DFT results

- low-density a-InGaZnO4 (ρ = 5.53 g/cm³), Zn atom (bonded to 4 O; 3.12 Å from the defect) at interstitial H (charge +1; as a hydroxyl; nearest metals Ga at 2.4 Å, Ga at 2.6 Å, Zn at 2.6 Å, Zn at 2.9 Å and Ga at 3.0 Å): DFT (r2SCAN) (remark: such values missed their lab check; a learned potential made the glass) ⁶⁷Zn C_Q 35.0 MHz, η (EFG) 0.14